{"compound": "gaseous CoF(iPr-amd)⁺", "system": "quintet, cation of: (N,N'-diisopropylacetamidinato)fluorocobalt", "method": "B2GP-PLYP-D3(BJ)//ωB97X-D3(BJ)", "remark": "the triplet is spin-contaminated, so the true gap may differ much; a ground state's spin is unsure", "electronic energy of the S = 1 state relative to the S = 2 state [eV]": 0.06}